| Compound | Symmetry | Functional | Remark | Result |
|---|---|---|---|---|
| PdS | P6$_3$/mmc | r2SCAN | doubtful: the cell is unstable against strain in DFT | elastic constant C11 134.8 GPa; elastic constant C12 151.4 GPa; elastic constant C13 113.6 GPa; elastic constant C33 208.7 GPa; elastic constant C44 -3.89 GPa |
| MnGe2 | I4/mmm | WC | - | density of states within about 0.2 eV of the Fermi level 0.399 states/eV per atom; mean Fermi velocity 3.701 10⁵ m/s; spin polarisation near the Fermi level 68.19 %; largest spin moment on one atom 1.150 μB |